{"formula": "wet-etch step in which aqueous HF2⁻ breaks the Si-O bond of the SiO2 cluster model Si(OSiH3)(OH)2-OSiH3", "case": "6 further explicit waters, etchant at 1 mol/L, associative path", "xc": "ωB97M-V/C-PCM//B3LYP-D4", "remark": "this method missed its lab check; in ωB97M-V/SMD it lies below a neighboring minimum, so is no barrier from that side", "Gibbs energy of the second transition state relative to the separated reactants (H transfer, 25 °C) [kJ/mol]": 33.3}
{"formula": "the aqueous cleavage of the Si-O bond of Si(OH)3-OSn(OH)3 (a cluster model of a silicate of Sn) by H3PO4", "case": "3 further explicit waters, etchant at 1 mol/L, associative path", "xc": "PBE0-D3(BJ)/SMD//B3LYP-D4", "remark": "this method missed its lab check; in ωB97M-V/SMD it lies below a neighboring minimum, so is no barrier from that side; includes the metal's uptake of water; the metal may hold too few waters; forms with a further bridge, which can be much lower, were left out", "Gibbs energy of the second transition state relative to the separated reactants (H transfer, 25 °C) [kJ/mol]": -10.0, "Gibbs energy of the fourth transition state relative to the separated reactants (H transfer, 25 °C) [kJ/mol]": 2.4}
{"formula": "the aqueous cleavage of the Si-N bond of SiF2-NH in the ring SiF2NH(SiH2NH)3 (a cluster model of silicon nitride) by acid hydrolysis with H3O⁺", "case": "3 further explicit waters, etchant at 1 mol/L, associative path", "xc": "r2SCAN-D4/SMD//B3LYP-D4", "remark": "this method missed its lab check; in ωB97M-V/SMD it lies below a neighboring minimum, so is no barrier from that side", "Gibbs energy of the second transition state relative to the separated reactants (H transfer, 25 °C) [kJ/mol]": 9.6}
{"formula": "cleavage of the Nb–O bond by aqueous F⁻ in the NbO(OH)2-ONbO(OH)2 cluster model of Nb2O5", "case": "3 further explicit waters, etchant at 1 mol/L, a path on which the metal first binds the new group", "xc": "ωB97M-V/C-PCM//B3LYP-D4", "remark": "this method missed its lab check; no saddle was found, so a constrained structure stands in for it; includes the metal's uptake of water; the metal may hold too few waters; forms with a further bridge, which can be much lower, were left out", "Gibbs energy of the second transition state relative to the separated reactants (Nb-O breaks, 25 °C) [kJ/mol]": -49.0}
{"formula": "aqueous cleavage of the Si-O bond of Si(OH)3-OC(O)CH3 (a cluster model of deposited SiO2) by HF with H3O⁺", "case": "3 further explicit waters, etchant at 1 mol/L, its parts already together, associative path", "xc": "r2SCAN-D4/SMD//B3LYP-D4", "remark": "this method missed its lab check; in ωB97M-V/SMD it lies below a neighboring minimum, so is no barrier from that side", "Gibbs energy of the second transition state relative to the separated reactants (Si-O breaks, 25 °C) [kJ/mol]": 6.7}
{"formula": "Si–O bond cleavage in Si(OH)2F-OSi(OH)3 (a cluster model of SiO2) by HF in aqueous solution", "case": "1 further explicit water, etchant at 1 mol/L, associative path", "xc": "ωB97M-V/SMD//B3LYP-D4", "remark": "this method missed its lab check; in ωB97M-V/SMD it lies below a neighboring minimum, so is no barrier from that side", "Gibbs energy of the second transition state relative to the separated reactants (H transfer, 25 °C) [kJ/mol]": 25.9}
{"formula": "the aqueous cleavage of the Si-O bond of SiF3-OSi(OH)3 (a cluster model of SiO2) by H3PO4", "case": "no further explicit waters, etchant at 1 mol/L, associative path", "xc": "r2SCAN-D4/SMD//B3LYP-D4", "remark": "this method missed its lab check; in ωB97M-V/SMD it lies below a neighboring minimum, so is no barrier from that side", "Gibbs energy of the second transition state relative to the separated reactants (H transfer, 25 °C) [kJ/mol]": 35.2}
{"formula": "cleavage of the Si–O bond by aqueous F⁻ in the SiF3-OSiH3 cluster model of SiO2", "case": "no further explicit waters, etchant at 1 mol/L, associative path", "xc": "ωB97M-V/SMD//B3LYP-D4", "remark": "this method missed its lab check; no saddle was found, so a constrained structure stands in for it; with so few waters the separated reactants lie too high, so the etchant seems too reactive", "Gibbs energy of the second transition state relative to the separated reactants (Si-O breaks, 25 °C) [kJ/mol]": 33.1}
{"formula": "aqueous oxidation of the Si-H bond of Si(SiH3)(OH)2-H (a cluster model of silicon) by H2O2 with HF", "case": "3 further explicit waters, etchant at 1 mol/L, its parts already together, multistep oxidation", "xc": "ωB97M-V/C-PCM//B3LYP-D4", "remark": "this method missed its lab check; probably too high, as this functional overestimates saddles with a long O-O bond", "Gibbs energy of the second transition state relative to the separated reactants (H-O forms, Si-H breaks, O-O breaks and 2 H transfers, 25 °C) [kJ/mol]": 112.7}
{"formula": "the aqueous cleavage of the Si-N bond of Si(NHSiH3)F2-NHSiH3 (a cluster model of silicon nitride) by HO2⁻ (keeping its O-O bond)", "case": "3 further explicit waters, etchant at 1 mol/L, associative path", "xc": "ωB97M-V/C-PCM//B3LYP-D4", "remark": "this method missed its lab check; in ωB97M-V/SMD it lies below a neighboring minimum, so is no barrier from that side", "Gibbs energy of the second transition state relative to the separated reactants (H transfer, 25 °C) [kJ/mol]": 0.4}
{"formula": "HF/HCl-driven Si-O bond-breaking step of Si(OH)2-O within the strained SiO2 model ring Si(OH)2O(SiH2O)2, in water", "case": "3 further explicit waters, etchant at 1 mol/L, its parts already together, associative path", "xc": "PBE0-D3(BJ)/SMD//B3LYP-D4", "remark": "this method missed its lab check; in ωB97M-V/SMD it lies below a neighboring minimum, so is no barrier from that side; the vibrations don't confirm a saddle", "Gibbs energy of the second transition state relative to the separated reactants (H transfer, 25 °C) [kJ/mol]": 46.9}
{"formula": "B-O bond cleavage in the borosilicate glass cluster model B(OH)F-OSi(OH)3 by HF together with HCl in aqueous solution", "case": "3 further explicit waters, etchant at 1 mol/L, its parts already together, associative path", "xc": "r2SCAN-D4/SMD//B3LYP-D4", "remark": "this method missed its lab check; in ωB97M-V/SMD it lies below a neighboring minimum, so is no barrier from that side", "Gibbs energy of the second transition state relative to the separated reactants (H transfer, 25 °C) [kJ/mol]": -8.8}
{"formula": "aqueous cleavage of the Si-Cl bond of Si(SiH3)3-Cl (a cluster model of silicon after a halogen's etch) by HO2⁻ (keeping its O-O bond)", "case": "3 further explicit waters, etchant at 1 mol/L, associative path", "xc": "LC-ωPBE-D3(BJ)/SMD//B3LYP-D4", "remark": "this method missed its lab check; no saddle was found, so a constrained structure stands in for it; in ωB97M-V/SMD it lies below a neighboring minimum, so is no barrier from that side", "Gibbs energy of the second transition state relative to the separated reactants (Si-Cl breaks, 25 °C) [kJ/mol]": -49.9}
{"formula": "the aqueous cleavage of the Al-N bond of AlF2(H2O)-NHAl(OH)2(H2O) (a cluster model of AlN) by H3PO4", "case": "3 further explicit waters, etchant at 1 mol/L, a path on which the metal first binds the new group", "xc": "LC-ωPBE-D3(BJ)/SMD//B3LYP-D4", "remark": "this method missed its lab check; no saddle was found, so a constrained structure stands in for it; includes the metal's uptake of water; the metal may hold too few waters; forms with a further bridge, which can be much lower, were left out", "Gibbs energy of the second transition state relative to the separated reactants (Al-N breaks, 25 °C) [kJ/mol]": 9.4}
{"formula": "aqueous cleavage of the Ge-Si bond of Ge(OH)2-Si on an edge of a ten-atom cage cut from silicon and capped with H, as on a (100) face, with Si elsewhere (a cluster model of SiGe) by F⁻", "case": "3 further explicit waters, etchant at 1 mol/L, associative path", "xc": "r2SCAN-D4/SMD//B3LYP-D4", "remark": "this method missed its lab check; no saddle was found, so a constrained structure stands in for it", "Gibbs energy of the second transition state relative to the separated reactants (Ge-Si breaks, 25 °C) [kJ/mol]": 94.4}
{"formula": "Si–Si bond rupture on H₂O attack in aqueous medium (silicon represented by the cluster SiH2(SiH3)–SiH3)", "case": "6 further explicit waters, in pure water, direct path with no adduct", "xc": "ωB97M-V/C-PCM//B3LYP-D4", "remark": "this method missed its lab check; in ωB97M-V/SMD it lies below a neighboring minimum, so is no barrier from that side", "Gibbs energy of the second transition state relative to the separated reactants (H transfer, 25 °C) [kJ/mol]": 118.7}
{"formula": "Si–O bond cleavage in Si(OSiH3)(OH)2-OSiH3 (a cluster model of SiO2) by H3PO4 in aqueous solution", "case": "no further explicit waters, etchant at 1 mol/L, associative path", "xc": "ωB97M-V/SMD//B3LYP-D4", "remark": "this method missed its lab check; in ωB97M-V/SMD it lies below a neighboring minimum, so is no barrier from that side", "Gibbs energy of the second transition state relative to the separated reactants (Si-O breaks, 25 °C) [kJ/mol]": 59.3}
{"formula": "aqueous cleavage of the Si-O bond of Si(OH)3-OGe(OH)3 (a cluster model of SiGe's oxide) by HF2⁻ with NH4⁺", "case": "3 further explicit waters, etchant at 1 mol/L, its parts already together, associative path", "xc": "ωB97M-V/SMD//B3LYP-D4", "remark": "this method missed its lab check; in ωB97M-V/SMD it lies below a neighboring minimum, so is no barrier from that side", "Gibbs energy of the second transition state relative to the separated reactants (H transfer, 25 °C) [kJ/mol]": 25.8, "Gibbs energy of the third transition state relative to the separated reactants (Si-O breaks, 25 °C) [kJ/mol]": 27.1}
{"formula": "the aqueous cleavage of the Si-O bond of Si(OSiH3)F2-OSiH3 (a cluster model of SiO2) by F⁻", "case": "1 further explicit water, etchant at 1 mol/L, associative path", "xc": "LC-ωPBE-D3(BJ)/SMD//B3LYP-D4", "remark": "this method missed its lab check; in ωB97M-V/SMD it lies below a neighboring minimum, so is no barrier from that side; with so few waters the separated reactants lie too high, so the etchant seems too reactive", "Gibbs energy of the second transition state relative to the separated reactants (Si-O forms, 25 °C) [kJ/mol]": -14.4}
{"formula": "acid hydrolysis of the Ge–O bond in Ge(OH)3-OSiH3 (a cluster model of SiGe oxide) with aqueous H3O⁺", "case": "6 further explicit waters, etchant at 1 mol/L, associative path", "xc": "ωB97M-V/SMD//B3LYP-D4", "remark": "this method missed its lab check; in ωB97M-V/SMD it lies below a neighboring minimum, so is no barrier from that side; probably too high, as the hydronium must stay beside the bond", "Gibbs energy of the second transition state relative to the separated reactants (2 H transfers, 25 °C) [kJ/mol]": 37.6}
{"formula": "the aqueous oxidation of the Si-Si bond of SiH(SiH3)(OH)-SiH3 (a cluster model of silicon) by H2SO5", "case": "3 further explicit waters, etchant at 1 mol/L, its parts already together, multistep oxidation", "xc": "ωB97M-V/SMD//B3LYP-D4", "remark": "this method missed its lab check; probably too high, as this functional overestimates saddles with a long O-O bond", "Gibbs energy of the second transition state relative to the separated reactants (2 Si-O bonds form, Si-Si breaks, O-O breaks and H transfer, 25 °C) [kJ/mol]": 92.0}
{"formula": "cleavage of the Si–Si bond in the Si cluster model SiH(SiH3)2-SiH3 by aqueous HF2⁻", "case": "6 further explicit waters, etchant at 1 mol/L, associative path", "xc": "ωB97M-V/SMD//B3LYP-D4", "remark": "this method missed its lab check; no saddle was found, so a constrained structure stands in for it", "Gibbs energy of the second transition state relative to the separated reactants (Si-Si breaks, 25 °C) [kJ/mol]": 123.8}